{"formula": "the gas-phase ion-pair formation e⁻ + SiClBrI → SiBrI⁺ + Cl⁻ + e⁻", "xc": "CCSD(T)//ωB97X-D3(BJ)", "remark": "not checked against measurements", "thermochemical threshold energy at 0 K [eV]": 8.27}
{"formula": "electron-induced dipolar dissociation of gaseous BH2F into H⁻ and BHF⁺", "xc": "B2GP-PLYP-D3(BJ)//ωB97X-D3(BJ)", "remark": "not checked against measurements", "thermochemical threshold energy at 0 K [eV]": 11.80}
{"formula": "gas-phase ion-pair formation e⁻ + SnMe3(CH2Ph) → SnMe2(CH2Ph)⁺ + CH3⁻ + e⁻", "xc": "PBE0-D3(BJ)//ωB97X-D3(BJ)", "remark": "not checked against measurements", "thermochemical threshold energy at 0 K [eV]": 8.94}
{"formula": "gas-phase dissociative ionization e⁻ + RhCp(PF3) → RhCp⁺ + PF3 + 2 e⁻", "xc": "ωB97M-V//ωB97X-D3(BJ)", "remark": "not checked against measurements; a ground state's spin is unsure", "thermochemical threshold energy at 0 K [eV]": 8.32}
{"formula": "gas-phase dissociative electron attachment e⁻ + c-C4F8O → C4F7O⁻ (SMILES F[C]1OC(F)(F)C(F)(F)C1(F)F) + F", "case": "parent molecule: octafluorotetrahydrofuran", "xc": "PBE0-D3(BJ)//ωB97X-D3(BJ)", "remark": "not checked against measurements", "thermochemical threshold energy at 0 K [eV]": 2.99}
{"formula": "gas-phase dissociative ionization e⁻ + ZrCl3(dmp) → ZrCl3⁺ + dmp + 2 e⁻", "case": "dmp: 3-dimethylaminopropyl", "xc": "PBE0-D3(BJ)//ωB97X-D3(BJ)", "remark": "not checked against measurements", "thermochemical threshold energy at 0 K [eV]": 11.46}
{"formula": "gas-phase ion-pair formation e⁻ + AlMe2(NMe2) → AlMe2⁺ + NMe2⁻ + e⁻", "xc": "PBE0-D3(BJ)//ωB97X-D3(BJ)", "remark": "not checked against measurements", "thermochemical threshold energy at 0 K [eV]": 9.65}
{"formula": "the gas-phase dissociative electron attachment e⁻ + Hnacnac → CH3NHCCHC(CH3)NCH3⁻ + CH3", "case": "parent molecule: N,N'-dimethyl-2,4-pentanediimine (enamine)", "xc": "r2SCAN-D4//ωB97X-D3(BJ)", "remark": "not checked against measurements", "thermochemical threshold energy at 0 K [eV]": 2.83}
{"formula": "the gas-phase dissociative ionization e⁻ + NbO(OH)2 → Nb(OH)2 + O⁺ + 2 e⁻", "xc": "CCSD(T)//ωB97X-D3(BJ)", "remark": "not checked against measurements; a large triples correction", "thermochemical threshold energy at 0 K [eV]": 20.88}
{"formula": "the gas-phase dissociative ionization e⁻ + TiEt → Ti + C2H5⁺ + 2 e⁻", "xc": "r2SCAN-D4//ωB97X-D3(BJ)", "remark": "not checked against measurements; a ground state's spin is unsure", "thermochemical threshold energy at 0 K [eV]": 10.80}
{"formula": "gas-phase dissociative ionization e⁻ + SiMe2Cl → SiMeCl + CH3⁺ + 2 e⁻", "xc": "r2SCAN-D4//ωB97X-D3(BJ)", "remark": "not checked against measurements", "thermochemical threshold energy at 0 K [eV]": 12.66}
{"formula": "gas-phase dissociative electron attachment e⁻ + OsMe3 → OsMe2⁻ + CH3", "xc": "r2SCAN-D4//ωB97X-D3(BJ)", "remark": "not checked against measurements", "thermochemical threshold energy at 0 K [eV]": 1.73}
{"formula": "dissociative attachment process e + MoOClBr → O + MoClBr⁻ in the gas phase", "xc": "PBE0-D3(BJ)//ωB97X-D3(BJ)", "remark": "not checked against measurements", "thermochemical threshold energy at 0 K [eV]": 3.94}
{"formula": "gas-phase dissociative electron attachment e⁻ + InMe2I → InMe2⁻ + I", "xc": "B2GP-PLYP-D3(BJ)//ωB97X-D3(BJ)", "remark": "not checked against measurements", "thermochemical threshold energy at 0 K [eV]": 2.00}
{"formula": "dissociative electron attachment to gas-phase CoCl2(AsH3) producing CoCl2⁻ and AsH3", "xc": "ωB97M-V//ωB97X-D3(BJ)", "remark": "not checked against measurements", "thermochemical threshold energy at 0 K [eV]": -2.04}
{"formula": "dissociative attachment process e + SnHF2 → H + SnF2⁻ in the gas phase", "xc": "ωB97M-V//ωB97X-D3(BJ)", "remark": "not checked against measurements", "thermochemical threshold energy at 0 K [eV]": -0.26}
{"formula": "gas-phase negative ion formation via e⁻ + RuHCl3 → RuHCl2 + Cl⁻", "xc": "B2GP-PLYP-D3(BJ)//ωB97X-D3(BJ)", "remark": "not checked against measurements; a ground state's spin is unsure", "thermochemical threshold energy at 0 K [eV]": -0.90}
{"formula": "gas-phase dissociative ionization e⁻ + ZnEt2(SMe2) → ZnEt2⁺ + Me2S + 2 e⁻", "xc": "ωB97M-V//ωB97X-D3(BJ)", "remark": "not checked against measurements", "thermochemical threshold energy at 0 K [eV]": 8.48}
{"formula": "gas-phase dissociative ionization e⁻ + OMCTS → C7H21O4Si4 (SMILES C[Si]1O[Si](C)(C)O[Si](C)(C)O[Si](C)(C)O1) + CH3⁺ + 2 e⁻", "case": "parent molecule: octamethylcyclotetrasiloxane", "xc": "ωB97M-V//ωB97X-D3(BJ)", "remark": "not checked against measurements", "thermochemical threshold energy at 0 K [eV]": 13.93}
{"formula": "the gas-phase dissociative electron attachment e⁻ + AsClBr → AsCl + Br⁻", "xc": "r2SCAN-D4//ωB97X-D3(BJ)", "remark": "not checked against measurements", "thermochemical threshold energy at 0 K [eV]": -0.59}
{"formula": "gas-phase electron-impact dissociative ionization e + C(OH)2 → C(OH)⁺ + OH + 2e", "xc": "PBE0-D3(BJ)//ωB97X-D3(BJ)", "remark": "not checked against measurements", "thermochemical threshold energy at 0 K [eV]": 12.79}
{"formula": "the gas-phase dissociative electron attachment e⁻ + SiPhF2 → SiF2⁻ + Ph", "xc": "B2GP-PLYP-D3(BJ)//ωB97X-D3(BJ)", "remark": "not checked against measurements", "thermochemical threshold energy at 0 K [eV]": 2.01}
{"formula": "gas-phase electron-impact dissociative ionization e + GaCl2(NC4H8) → GaCl2⁺ + NC4H8 + 2e", "case": "ligand: pyrrolidino", "xc": "B2GP-PLYP-D3(BJ)//ωB97X-D3(BJ)", "remark": "not checked against measurements", "thermochemical threshold energy at 0 K [eV]": 11.31}
{"formula": "gas-phase electron-impact dissociative ionization e + ZrH3(SH) → ZrH3⁺ + SH + 2e", "xc": "ωB97M-V//ωB97X-D3(BJ)", "remark": "not checked against measurements", "thermochemical threshold energy at 0 K [eV]": 11.41}